Calculated properties

zinc-blende SiGe (F-43m), P on Ge's site next to Sb on Si's site, an ordered alloy, charge +1, spin 1/2, about C3v symmetry, nucleus: Sb with 3 Ge at 2.61 Å and 1 P at 2.76 Å, part of the defect, 2.76 Å from the atom with the most spin; PBEsol on HSE06 geometries; C_Q(¹²¹Sb): -161 MHz; net unpaired spin inside the atomic Voronoi polyhedron: 0.177 electrons